Computed values

[PET-OMat-S (machine-learned potential)] WMoSi2C4 in P3m1: ΔEf = 0.18 eV per atom
[PET-OMat-S (machine-learned potential)] HfNiSn in P63/mmc: ΔEf = -0.42 eV per atom
[HSE06] TiVPd₂Si₄ in P4/mmm, #123: ΔEf = -0.47 eV per atom
[LDA] Ba₂YS₃ in P-3m1, #164: ΔEf = -2.23 eV per atom
[LDA] HfZr₃Ru₄Sb₄ in P-43m, #215: ΔEf = -0.57 eV per atom
[rVV10] Sn₅Si₃ in Amm2, #38: ΔEf = 0.15 eV per atom
[LAK] Ag₃TaSe₄ in P-43m, #215 (remark: doubtful: it includes the strain energy of another functional's geometry): ΔEf = -0.50 eV per atom
[PBEsol] BaCu₂P₂ in P4/nmm, #129: ΔEf = -0.57 eV per atom
[r2SCAN] In₂Al₅Sb₇ in R3m, #160: ΔEf = -0.25 eV per atom
[HSE06] Nb₂TaC₃ in Immm, #71: ΔEf = -0.71 eV per atom
[PBEsol] Ba₂TiS₂Se₂ in I4/mmm, #139: ΔEf = -1.83 eV per atom
[r2SCAN] LaGdCo6B4 in P6/mmm (remark: doubtful): ΔEf = -0.32 eV per atom
[PBEsol] RuAu5 in Cmmm: ΔEf = 0.27 eV per atom
[PBEsol] AlIn3P3Sb in Pm: ΔEf = -0.20 eV per atom
[SOGGA] YHfNi₄Ga₂ in P-6m2, #187: ΔEf = -0.59 eV per atom
[HSE06] Ga6NPSb4 in Pmm2: ΔEf = -0.15 eV per atom